When CaLaAg2Pb2 (P-3m1) is calculated with DFT-LDA, the volume is 24.6 Å³/atom.

We ran r2SCAN meta-GGA on MgCdHg2Se4 (P-1) (+1.2% biaxial strain in the (010) plane) and found that its volume is 27.3 Å³/atom.